Task: estimate the DFT-r2SCAN result for CaTl2PbBr6 in R3.
Answer: mass per unit volume 5.095 g/cm^3, average nearest-neighbour interatomic distance 2.997 angstrom, cell length a 8.024 angstrom, cell parameter along the c axis 19.91 angstrom and mean separation ⟨d⟩ between thallium and its 6 closest neighbors 3.373 angstrom

Q: What does DFT-r2SCAN give for monoclinic Ni<sub>6</sub>Ag<sub>2</sub>SnPb<sub>11</sub> in Pm, monoclinic?
A: The mass per unit volume is 11.01 g/cm^3, the average nearest-neighbour interatomic distance is 2.735 angstrom, the cell length a is 7.747 angstrom, the length of lattice vector b is 4.432 angstrom, the cell parameter along the c axis is 13.27 angstrom and the interaxial angle β in the conventional cell is 101.0 °.

Q: What does r2SCAN+rVV10 give for SnGeTe2 in Cmcm?
A: The mass per unit volume is 6.263 g/cm^3, the average nearest-neighbour interatomic distance is 2.870 angstrom, the cell length a is 6.139 angstrom, the length of lattice vector b is 12.61 angstrom, the cell parameter along the c axis is 6.117 angstrom and the mean separation ⟨d⟩ between germanium and its 6 closest neighbors is 3.041 angstrom.

Q: What does DFT-PBEsol give for BaSr4Ca in Amm2?
A: The mass per unit volume is 2.860 g/cm^3, the average nearest-neighbour interatomic distance is 4.115 angstrom, the cell length a is 6.837 angstrom, the length of lattice vector b is 12.47 angstrom, the cell parameter along the c axis is 7.192 angstrom and the mean separation ⟨d⟩ between barium and its 12 closest neighbors is 4.170 angstrom.

Q: What does DFT-HSE06 give for tetragonal LaYSbO<sub>4</sub>I in I4/mmm, tetragonal?
A: The mass per unit volume is 6.123 g/cm^3, the average nearest-neighbour interatomic distance is 2.359 angstrom, the cell length a is 5.552 angstrom, the cell parameter along the c axis is 19.02 angstrom, the mean separation ⟨d⟩ between yttrium and its 4 closest neighbors is 2.243 angstrom and the mean separation ⟨d⟩ between antimony and its 4 closest neighbors is 2.117 angstrom.

Q: What does DFT-PBEsol give for cubic CdGdPd<sub>2</sub> in Fm-3m, cubic?
A: The mass per unit volume is 10.61 g/cm^3, the average nearest-neighbour interatomic distance is 2.906 angstrom and the mean separation ⟨d⟩ between gadolinium and its 14 closest neighbors is 3.098 angstrom.

Q: What does r2SCAN+D3(BJ) give for monoclinic ordered Hf<sub>0.5</sub>Zr<sub>0.5</sub>IBrCl in C2, monoclinic?
A: The mass per unit volume is 4.815 g/cm^3, the average nearest-neighbour interatomic distance is 2.646 angstrom, the cell length a is 7.246 angstrom, the length of lattice vector b is 11.59 angstrom, the cell parameter along the c axis is 6.196 angstrom and the interaxial angle β in the conventional cell is 90.37 °.

Task: estimate the DFT-r2SCAN result for monoclinic ordered Sc<sub>2</sub>Ni<sub>3</sub>Sn<sub>0.5</sub>Ge<sub>1.5</sub> in Pm, monoclinic.
Answer: mass per unit volume 6.746 g/cm^3, average nearest-neighbour interatomic distance 2.533 angstrom, cell length a 7.302 angstrom, length of lattice vector b 4.185 angstrom, cell parameter along the c axis 7.415 angstrom and interaxial angle β in the conventional cell 109.3 °

Q: What does DFT-PBEsol give for trigonal Bi<sub>2</sub>S<sub>3</sub> in P31c, trigonal?
A: The mass per unit volume is 6.899 g/cm^3, the average nearest-neighbour interatomic distance is 2.593 angstrom, the cell length a is 9.032 angstrom, the cell parameter along the c axis is 7.006 angstrom and the mean separation ⟨d⟩ between sulfur and its 3 closest neighbors is 2.748 angstrom.
In the lab, Bi2S3 (bismuthinite, Pnma) shows a density of 6.808 g/cm³ (299 K, X-ray cell volume).

Task: estimate the DFT-r2SCAN result for orthorhombic CrRu<sub>2</sub>Pt<sub>3</sub> in Amm2, orthorhombic.
Answer: mass per unit volume 16.53 g/cm^3, average nearest-neighbour interatomic distance 2.665 angstrom, cell length a 4.357 angstrom, length of lattice vector b 8.161 angstrom, cell parameter along the c axis 4.742 angstrom and mean separation ⟨d⟩ between ruthenium and its 12 closest neighbors 2.705 angstrom

Task: estimate the DFT-r2SCAN result for monoclinic ordered ZrMoSi<sub>0.75</sub>Ge<sub>0.25</sub> in Pm, monoclinic.
Answer: mass per unit volume 7.368 g/cm^3, average nearest-neighbour interatomic distance 2.609 angstrom, cell length a 6.999 angstrom, length of lattice vector b 3.534 angstrom, cell parameter along the c axis 8.251 angstrom and interaxial angle β in the conventional cell 90.22 °

Q: What does DFT-r2SCAN give for rhombohedral MgCd<sub>3</sub>PdPtCu<sub>6</sub> in R3m, rhombohedral?
A: The mass per unit volume is 9.606 g/cm^3, the average nearest-neighbour interatomic distance is 2.614 angstrom, the cell length a is 4.901 angstrom, the cell parameter along the c axis is 26.04 angstrom, the mean separation ⟨d⟩ between magnesium and its 16 closest neighbors is 2.977 angstrom and the mean separation ⟨d⟩ between cadmium and its 16 closest neighbors is 2.993 angstrom.